Q: What does SevenNet-0 (machine-learned potential) give for NiCoHf<sub>3</sub>Si<sub>3</sub> (Amm2)?
A: The energy of formation is -0.88 eV/atom.